DFT results

r²SCAN predicts that Ni1 S4 V2 [Fd-3m] has a ratio of absorption cross-section to particle volume for a small sphere suspended in water at wavelengths of 400 to 700 nm of 14 μm²/μm³ and a ratio of absorption cross-section to particle volume for a small sphere suspended in water at wavelengths of 700 to 1350 nm of 9.9 μm²/μm³.
r²SCAN gives Pd1 Rh3 Ti8 [P4/mmm] a ratio of absorption cross-section to particle volume for a small sphere suspended in water at wavelengths of 400 to 700 nm of 13 μm²/μm³ and a ratio of absorption cross-section to particle volume for a small sphere suspended in water at wavelengths of 700 to 1350 nm of 3.9 μm²/μm³.
r²SCAN predicts that Ni9IrGe2 [P4/mmm] has a ratio of absorption cross-section to particle volume for a small sphere suspended in water at wavelengths of 400 to 700 nm of 14 μm²/μm³ and a ratio of absorption cross-section to particle volume for a small sphere suspended in water at wavelengths of 700 to 1350 nm of 3.0 μm²/μm³.
r²SCAN predicts that As3 Sn3 Y10 [P-62m] has a ratio of absorption cross-section to particle volume for a small sphere suspended in water at wavelengths of 400 to 700 nm of 15 μm²/μm³ and a ratio of absorption cross-section to particle volume for a small sphere suspended in water at wavelengths of 700 to 1350 nm of 6.2 μm²/μm³.
r²SCAN gives Ni1 Pd2 Ta1 [Pmmn] a ratio of absorption cross-section to particle volume for a small sphere suspended in water at wavelengths of 400 to 700 nm of 9.0 μm²/μm³ and a ratio of absorption cross-section to particle volume for a small sphere suspended in water at wavelengths of 700 to 1350 nm of 3.5 μm²/μm³.
r²SCAN predicts that LaPdCuSb2 [P4/nmm] has a ratio of absorption cross-section to particle volume for a small sphere suspended in water at wavelengths of 400 to 700 nm of 17 μm²/μm³ and a ratio of absorption cross-section to particle volume for a small sphere suspended in water at wavelengths of 700 to 1350 nm of 6.0 μm²/μm³.
r²SCAN predicts that Y2Zn2Si3 [Cmcm] has a ratio of absorption cross-section to particle volume for a small sphere suspended in water at wavelengths of 400 to 700 nm of 13 μm²/μm³ and a ratio of absorption cross-section to particle volume for a small sphere suspended in water at wavelengths of 700 to 1350 nm of 4.4 μm²/μm³.
r²SCAN predicts that C2 Nb4 Sn1 Te1 [P-6m2] has a ratio of absorption cross-section to particle volume for a small sphere suspended in water at wavelengths of 400 to 700 nm of 16 μm²/μm³ and a ratio of absorption cross-section to particle volume for a small sphere suspended in water at wavelengths of 700 to 1350 nm of 4.6 μm²/μm³.
r²SCAN gives B2 Ni8 Si1 [C2/m] a ratio of absorption cross-section to particle volume for a small sphere suspended in water at wavelengths of 400 to 700 nm of 21 μm²/μm³ and a ratio of absorption cross-section to particle volume for a small sphere suspended in water at wavelengths of 700 to 1350 nm of 4.5 μm²/μm³.
r²SCAN gives Ge4 Ni1 Pt3 Sr2 [P-4m2] a ratio of absorption cross-section to particle volume for a small sphere suspended in water at wavelengths of 400 to 700 nm of 29 μm²/μm³ and a ratio of absorption cross-section to particle volume for a small sphere suspended in water at wavelengths of 700 to 1350 nm of 4.9 μm²/μm³.
r²SCAN gives fluorite-type iron disilicide a ratio of absorption cross-section to particle volume for a small sphere suspended in water at wavelengths of 400 to 700 nm of 28 μm²/μm³ and a ratio of absorption cross-section to particle volume for a small sphere suspended in water at wavelengths of 700 to 1350 nm of 3.6 μm²/μm³.
r²SCAN predicts that PtAsS [P213] has a ratio of absorption cross-section to particle volume for a small sphere suspended in water at wavelengths of 400 to 700 nm of 11 μm²/μm³ and a ratio of absorption cross-section to particle volume for a small sphere suspended in water at wavelengths of 700 to 1350 nm of 11 μm²/μm³.